Calculated properties

| compound | system | theory | remark | result |
|---|---|---|---|---|
| gas-phase reaction HF + Si(OSiH3)3 → H + SiF(OSiH3)3 | second reactant: a molecular model of an E′ centre, which is a threefold Si with an unpaired electron; surface modeled: silica | r2SCAN-D4//ωB97X-D3(BJ) | not checked against measurements | doublet TS enthalpy relative to isolated reactants (T = 298 K) 32.8 kJ mol⁻¹ |
| gas-phase reaction Bi(NMe2)3 + HF → BiF(NMe2)2 + HNMe2 | - | CCSD(T)//PBE0-D3(BJ) | not checked against measurements; the saddle lies below the separated products; the reactants first form a complex; the barrier from the reactants' complex may be much higher | H<sub>TS</sub> − ΣH(separated reactants) at 298 K, one step -57.1 kJ mol⁻¹ |
| silylation channel of the gas-phase SiCl<sub>4</sub> + SiHCl<sub>3</sub> reaction leading to Si<sub>2</sub>Cl<sub>6</sub> + HCl | - | r2SCAN-D4//ωB97X-D3(BJ) | not checked against measurements | enthalpy of activation at 298 K (singlet pathway, from separated reactants) 269.2 kJ mol⁻¹ |
| gas-phase reaction MoCl5 + Si(OH)2(OSiH3)2 → Mo(OSi(OH)(OSiH3)2)Cl4 + HCl | second reactant: a molecular model of a geminal silanol; surface modeled: silica | PW6B95-D3(BJ)//ωB97X-D3(BJ) | not checked against measurements | doublet TS enthalpy relative to isolated reactants (T = 298 K) -7.5 kJ mol⁻¹ |
| gas-phase reaction AlCl2(StBu) → AlCl2(SH) + Me2C=CH2 | - | ωB97M-V//PBE0-D3(BJ) | not checked against measurements | one-step activation enthalpy at 298 K 198.7 kJ mol⁻¹; activation Gibbs energy ΔG‡ at 298 K and 1 bar for a single step 191 kJ mol⁻¹; activation Gibbs energy ΔG‡ at 500 K and 1 bar for a single step 186 kJ mol⁻¹; activation Gibbs energy ΔG‡ at 700 K and 1 bar for a single step 182 kJ mol⁻¹ |
| the gas-phase reaction SiH3CH3 → CH4 + SiH2 | - | rev-vdW-DF2//PBE0-D3(BJ) | the same calculation in ωB97M-V missed its lab check on main-group barriers | ΔH‡(298 K), single step 266.6 kJ mol⁻¹ |
| gas-phase reaction Al(CH3CH(CH3)O)I2 → Al(CH3)I2 + CH3CHO | - | ωB97M-V//PBE0-D3(BJ) | this method missed its lab check on main-group barriers; the saddle lies below the separated products | ΔH‡(298 K), single step 146.6 kJ mol⁻¹ |
| gas-phase reaction Te(OMe)2 → TeH(OMe) + HCHO | - | CCSD(T)//PBE0-D3(BJ) | not checked against measurements | one-step activation enthalpy at 298 K 185.5 kJ mol⁻¹ |
| gas-phase reaction AsH2(CF3) → AsH + CHF3 | - | ωB97M(2)//PBE0-D3(BJ) | not checked against measurements; the products need a change of spin | one-step activation enthalpy at 298 K 252.4 kJ mol⁻¹ |
| gas-phase reaction Sn(NEt2)4 → SnH(NEt2)3 + EtN=CHMe | - | ωB97M(2)//PBE0-D3(BJ) | not checked against measurements | one-step activation enthalpy at 298 K 212.2 kJ mol⁻¹ |
| gas-phase reaction AlH2F → AlH + HF | - | RPBE//PBE0-D3(BJ) | the same calculation in ωB97M-V missed its lab check on main-group barriers | ΔH‡(298 K), single step 293.2 kJ mol⁻¹ |
| gas-phase reaction SiBr3N(CH3)2 → CH3NCH2 + SiHBr3 | - | r2SCAN-D4//PBE0-D3(BJ) | the same calculation in ωB97M-V missed its lab check on main-group barriers | ΔH‡(298 K), single step 289.5 kJ mol⁻¹ |
| gas-phase reaction Mo(N(CH3)2)4 + SiH3NHSiH3 → Mo(N(SiH3)2)(N(CH3)2)3 + HN(CH3)2 | second reactant: a molecular model of an imide bridge; surface modeled: silicon nitride | PW6B95-D3(BJ)//ωB97X-D3(BJ) | not checked against measurements | enthalpy of activation at 298 K (singlet pathway, from separated reactants) 31.3 kJ mol⁻¹ |
| silylation channel of the gas-phase SnCl<sub>2</sub> + Si<sub>2</sub>H<sub>6</sub> reaction leading to Sn(SiH<sub>3</sub>)Cl + SiH<sub>3</sub>Cl | - | ωB97M-V//ωB97X-D3(BJ) | not checked against measurements | enthalpy of activation at 298 K (singlet pathway, from separated reactants) 113.9 kJ mol⁻¹ |
| addition channel of the gas-phase RuO<sub>4</sub> + SiH<sub>2</sub>Cl<sub>2</sub> reaction leading to RuO<sub>3</sub>(SiH<sub>2</sub>ClO)Cl | - | r2SCAN-D4//ωB97X-D3(BJ) | not checked against measurements | enthalpy of activation at 298 K (singlet pathway, from separated reactants) 98.5 kJ mol⁻¹ |
| gas-phase reaction Si3H8 + HF → SiH(SiH3)2F + H2 | - | ωB97M(2)//PBE0-D3(BJ) | not checked against measurements; the barrier from the reactants' complex may be much higher | H<sub>TS</sub> − ΣH(separated reactants) at 298 K, one step 135.8 kJ mol⁻¹ |